Within PBE, from the Fermi surface, IrAcB (Cmce, #64) is found to have a mean plasma frequency of 2.15 eV. Within PBEsol, ZnBe2P2 (R3m, #160) is found to have a volume of 14.8 Å³/atom.